- FeCoAl12 (Amm2), neutral Al vacancy (next to 9 Al and 2 Co), 28-atom cell, from the pure elements: GGA-PBEsol defect formation enthalpy ΔH_f 0.7 eV
- AlBN₂ (No. 115), V(N)⁰ defect (next to 4 Al), 32-atom supercell, elemental reference states: MACE-MPA-0 (machine-learned potential) defect formation enthalpy ΔH_f 5.3 eV
- La2Zn3GaGe4 (P-4m2), neutral La vacancy, 30-atom cell, from the pure elements: PET-OMAD-S (machine-learned potential) (remark: doubtful: it relaxed to a cell whose proportions differ from the given one's by over 8%) defect formation enthalpy ΔH_f 2.5 eV
- Sr₃AuIn₃Ge₂ (No. 157), In(Ge)⁰ defect, 27-atom supercell, elemental reference states: r²SCAN (remark: doubtful: it includes the strain energy of another functional's geometry) defect formation enthalpy ΔH_f 0.7 eV
- LaCu₁₀In (No. 47), V(Cu)⁰ defect (site 4 of 5), 24-atom supercell, elemental reference states: optB88-vdW (remark: doubtful: it includes the strain energy of another functional's geometry) defect formation enthalpy ΔH_f 0.3 eV
- YCu2Ga2 (P4/nmm), neutral Ga vacancy (5-fold site), 30-atom cell, from the pure elements: HSE (remark: doubtful: it includes the strain energy of another functional's geometry) defect formation enthalpy ΔH_f 1.9 eV
- Ta₂Se, V(Ta)⁰ defect (13-fold site) in a sheet, 54-atom simulation cell, Se-rich chemical potentials: PET-OMat-S (machine-learned potential) defect formation enthalpy ΔH_f 0.2 eV
- YSc₄AlN₆ (No. 6), Al(Sc)⁰ defect (site 2 of 4), 24-atom supercell, elemental reference states: PET-OMat-S (machine-learned potential) defect formation enthalpy ΔH_f 2.0 eV
- Nb₂CoPt (No. 123), Co(Pt)⁰ defect, 32-atom supercell, elemental reference states: PET-OMat-S (machine-learned potential) defect formation enthalpy ΔH_f 1.3 eV
- Hf₅In₃ (No. 65), V(Hf)⁰ defect (site 1 of 3), 32-atom simulation cell, In-rich chemical potentials: GGA-PBEsol defect formation enthalpy ΔH_f 1.6 eV
- Zr3W3N4 (C2), neutral Zr-on-W antisite (site 2 of 2), 30-atom cell, from the pure elements: r²SCAN defect formation enthalpy ΔH_f -2.9 eV
- In₅Al₃Sb₈ (No. 8), Alᵢ⁰ defect, 48-atom supercell, elemental reference states: r²SCAN defect formation enthalpy ΔH_f 2.4 eV
- Mg₃Y₃Cu₂Ga (No. 157), V(Cu)⁰ defect, 27-atom supercell, elemental reference states: GGA-PBEsol defect formation enthalpy ΔH_f 1.2 eV
- Sc₅Ir₃ (No. 193), V(Sc)⁰ defect (8-fold site), 32-atom simulation cell, Ir-rich chemical potentials: HSE (remark: doubtful: it includes the strain energy of another functional's geometry) defect formation enthalpy ΔH_f 0.5 eV
- Hg₄S₃Se (No. 156), V(S)⁰ defect (site 1 of 6), 48-atom supercell, elemental reference states: HSE (remark: doubtful: it includes the strain energy of another functional's geometry) defect formation enthalpy ΔH_f 1.1 eV
- MgHg3Se2Te2 (Cmm2), neutral Te-on-Se antisite, 32-atom cell, from the pure elements: HSE (remark: doubtful: it includes the strain energy of another functional's geometry) defect formation enthalpy ΔH_f 0.2 eV
- In₂GaBAs₄ (No. 25), Oᵢ⁰ defect, 32-atom supercell, elemental reference states: r²SCAN+D3(BJ) defect formation enthalpy ΔH_f -2.5 eV
- Y3IrAl3SnGe (P3), neutral Ir-on-Al antisite, 27-atom cell, from the pure elements: r²SCAN defect formation enthalpy ΔH_f 0.2 eV
- Sn₃Ge₁₃ (No. 8), V(Ge)⁰ defect (site 4 of 9), 32-atom simulation cell, Sn-rich chemical potentials: DFT-LDA (remark: doubtful: it includes the strain energy of another functional's geometry) defect formation enthalpy ΔH_f 2.4 eV
- Mo₄SSe₆Te (No. 156), Teᵢ⁰ defect, 48-atom supercell, elemental reference states: r²SCAN+D3(BJ) (remark: doubtful: the cells may differ in a second way, such as a distortion that only some of them made, so their differences needn't come from the stated change) defect formation enthalpy ΔH_f 3.0 eV
- Au5AgSi (P4/mmm), neutral Si vacancy, 28-atom cell, from the pure elements: r²SCAN (remark: doubtful) defect formation enthalpy ΔH_f 0.5 eV
- Ba₂PtPdGa₆ (No. 166), V(Pd)⁰ defect, 40-atom supercell, elemental reference states: r²SCAN+SOC (remark: doubtful: it includes the strain energy of another functional's geometry) defect formation enthalpy ΔH_f 1.8 eV
- NbW₄S₈Se₂ (No. 8), V(S)⁰ defect (site 1 of 8), 30-atom supercell, elemental reference states: r²SCAN (remark: doubtful: it includes the strain energy of another functional's geometry) defect formation enthalpy ΔH_f 3.3 eV
- In₂GaP₂As (No. 164), V(P)⁰ defect, 24-atom supercell, elemental reference states: GGA-PBEsol defect formation enthalpy ΔH_f 0.2 eV